A two-dimensional (2D) nanosheet of Sn2GeSe6 (C2/m) (layer count 1) was studied in SCAN, where its reciprocal of the direction-averaged inverse hole effective mass equals 0.378 m0.